Computed values

Compound, Symmetry, Case, Method, Remark, Result, measured
Ni5Ag, "P4/mmm, No. 123", -, r2SCAN meta-GGA, -, net magnetic moment 0.6 μB/atom, -
Ga2Al2As3Sb, "Amm2, No. 38", -, DFT (PBEsol), without LO-TO splitting, highest zone-center phonon frequency 353 cm-1, -
Na2InAlSeS3, "P1, No. 1", -, r2SCAN meta-GGA, -, highest zone-centre vibration of the computed cell 444.3 cm⁻¹; energy of mixing from Na2InAlSe4 and Na2InAlS4 in the I-4 structure 1.120 meV/atom, -
Zn3CdTe4, "Amm2, No. 38", -, DFT (PBEsol), doubtful, mean electronic relative permittivity 8.356; long-wavelength refractive index (mean over directions) 2.891, -
AlSiTe, "R-3m, No. 166", -, rev-vdW-DF2, -, hole mass (harmonic mean over directions) 0.298 m_e; shear modulus (Hill average) 21.99 GPa; Young's modulus (Hill average) 53.97 GPa; elastic constant C11 94.67 GPa; elastic constant C12 24.96 GPa, -
PdSnSb2, "Cmmm, No. 65", -, DFT (PBEsol), -, volume 24 Å³/atom, -
Sr3CaBr8, I4/mmm, +3% uniaxial strain along [001], HSE06 hybrid DFT, -, volume 34 Å³/atom, -
La2OSeF2, R-3m, -, DFT (PBEsol), -, volume 18 Å³/atom, -
PtNi7, "Fm-3m, No. 225", -, LDA (VWN), -, net magnetic moment 0.6 μB/atom, -
KLiPdF6, P312, -, HSE06 hybrid DFT, -, calculated band gap 4.6 eV, -
GaAlN2, "P3m1, No. 156", -, DFT (PBEsol), -, volume 11 Å³/atom, -
ScMoN3, Cmcm, -, DFT (PBEsol), -, lowest optical phonon at the zone centre (negative if imaginary) 72.73 cm⁻¹; mean lattice thermal conductivity at 300 K 10.10 W/(m K); mean lattice thermal conductivity at 300 K with a single isotope of each element 10.26 W/(m K), -
FeRuRh10, "C2/m, No. 12", -, PET-OMat-S (machine-learned potential), not the ground state, volume 14 Å³/atom, -
Ti2Ta5Nb, "I4/mmm, No. 139", -, TM, -, density of states within about 0.2 eV of the Fermi level 1.604 states/eV per atom, -
kotulskite (palladium monotelluride), "P6_3/mmc, No. 194", -0.5% biaxial strain in the (0001) plane, r2SCAN meta-GGA, -, lattice constant a 4.163 Å; lattice constant c 5.767 Å; density 8.979 g/cm³; mean distance to the nearest neighbour 2.803 Å; shortest distance from Pd to its first shell of neighbours 2.803 Å; longest distance from Pd to its first shell of neighbours 2.884 Å, "unstrained PdTe (NiAs type, P63/mmc): a = 4.13, c = 5.66 Å; unstrained PdTe (kotulskite, nickeline type, P63/mmc): density = 9.18 g/cm³"
BaMg2Cu2, I4/mmm, -, r2SCAN meta-GGA, without LO-TO splitting, highest zone-center phonon frequency 244 cm-1, -
Cd4HgS4Se, "R3m, No. 160", -, r2SCAN meta-GGA, without LO-TO splitting, highest zone-center phonon frequency 292 cm-1, -
MgScSn2, P4/mmm, -, HSE06 hybrid DFT, -, formation energy -0.4 eV/atom, -
Cs2RbKCl4, P2/m, -, optPBE-vdW, -, volume 38 Å³/atom, -
CsCuClI, Cmcm, -, MACE-MPA-0 (machine-learned potential), -, formation energy -1.1 eV/atom, -
Fe2CuAl3, "P4/mmm, No. 123", -, DFT-LDA, -, net magnetic moment 0.0 μB/atom, -
MgZnSe2, "P-4m2, No. 115", +2.25% shear strain between [100] and [001], PBEsol+D3(BJ), -, energy relative to the unstrained cell 0.867 meV/atom; shear stress 0.505 GPa, -
MgY3GaSi, I4/mmm, -, DFT-LDA, doubtful: it includes the strain energy of another functional's geometry, formation energy -0.4 eV/atom, -
HfHgSe2, P3m1, -, M06-2X, -, calculated band gap 2.4 eV, -
Rb3La3S3Te2Se, "Cm, No. 8", -, r2SCAN meta-GGA, -, lowest optical phonon at the zone centre (negative if imaginary) 55.35 cm⁻¹; mean electronic relative permittivity 4.840; long-wavelength refractive index (mean over directions) 2.200, -
LaBr2I, "R-3m, No. 166", -, r2SCAN+D3(BJ), without LO-TO splitting, highest zone-center phonon frequency 175 cm-1, -
BeZnTe2, R3m, -, PBEsol on HSE06 bands with spin–orbit coupling, -, "electron mobility at 300 K (mean over directions) 201.0 cm²/(V s); electron mobility at 300 K (in the basal plane) 163.8 cm²/(V s); electron mobility at 300 K (along c) 275.4 cm²/(V s); electron mobility at 300 K (in the strained plane, on average) 163.8 cm²/(V s); electron mobility at 300 K (normal to the strained plane) 275.4 cm²/(V s); hole mobility at 300 K (mean over directions) 297.5 cm²/(V s)", -
HZO, "Cmmm, No. 65", at 6 GPa, DFT (PBEsol), -, volume 12 Å³/atom, -
TiW3, "Immm, No. 71", -, r2SCAN meta-GGA, -, lowest optical phonon at the zone centre (negative if imaginary) 146.3 cm⁻¹, -
B2PAs, "P-4m2, No. 115", +3% shear strain between [100] and [001], r2SCAN meta-GGA, -, energy relative to the unstrained cell 6.218 meV/atom; shear stress 5.257 GPa, -
InGaAl2B2Sb6, "Cm, No. 8", -, DFT (PBEsol), -, volume 26 Å³/atom, -
CuAsSe, "P-3m1, No. 164", -, OFR2, -, calculated band gap 0.0 eV, -